Task: estimate the r²SCAN result for Hf2MoRu intermetallic [P4/mmm, No. 123].
Answer: wavelength (dip in reflectance) 440 nm and reflectance (dip in reflectance) 48 %

Task: estimate the r²SCAN result for SrPd2GeSi [I4mm, No. 107].
Answer: wavelength (dip in reflectance) 440 nm and reflectance (dip in reflectance) 29 %

Q: What does r²SCAN give for ZrCu6In6 [Immm]?
A: The wavelength (dip in reflectance) is 610 nm and the reflectance (dip in reflectance) is 55 %.

Q: What does r²SCAN give for Sc2Hf2Sn2C [I4/mmm]?
A: The wavelength (dip in reflectance) is 610 nm and the reflectance (dip in reflectance) is 44 %.

Task: estimate the r²SCAN result for Na2Sr6Rh intermetallic [Fm-3m, No. 225].
Answer: wavelength (dip in reflectance) 390 nm and reflectance (dip in reflectance) 37 %

Task: estimate the r²SCAN result for Ca4Au3In intermetallic [Pmmm, No. 47].
Answer: wavelength (dip in reflectance) 430 nm and reflectance (dip in reflectance) 35 %

Q: What does r²SCAN+U+rVV10 give for the francium vanadium iodide Fr2VI6 [R-3m, No. 166]?
A: The wavelength (dip in reflectance) is 400 nm and the reflectance (dip in reflectance) is 10 %.

Task: estimate the r²SCAN result for rock salt YbS [Fm-3m, No. 225].
Answer: wavelength (dip in reflectance) 470 nm and reflectance (dip in reflectance) 14 %